{"formula": "AgCs2AsI6", "sg": "Fm-3m, #225", "xc": "r²SCAN shifted to the HSE06 gap+SOC", "direct absorption at 589 nm [per μm]": 26, "efficiency of an ideal solar cell 0.5 μm thick by direct absorption [%]": 10.2}